Simulation summary

## tetragonal Tl2AsBi (space group I-42d, no. 122), (110) plane strained biaxially by +2.4%, remaining dimensions unchanged
PBEsol results
near-Fermi-level density of states (DOS, window half-width ≈ 0.2 eV): 0.201 states/eV per atom
total energy per atom referenced to zero strain: 9.923 meV/atom
half-trace of the in-plane stress tensor (compression negative): 1.807 GPa